1. gas-phase reaction AlMeCl2(PH3) → AlMeCl2 + PH3: a collision-limit estimate on PBE0-D3(BJ) (remark: not checked against measurements) upper limit of log10 k∞ (k∞ in s⁻¹) at 200 °C 9.5, upper limit of log10 k∞ (k∞ in s⁻¹) at 300 °C 10.8, upper limit of log10 k∞ (k∞ in s⁻¹) at 400 °C 11.7
2. V_O in a-In-Ga-Zn-O (In:Ga:Zn = 5:1:3): HSE06 (remark: a learned potential made the glass; probably too shallow; leaves out levels buried in the valence band; some of its traps are shallow in r2SCAN, and may ionise in a larger cell) σ of the occupied KS defect level over sites, charge 0 0.36 eV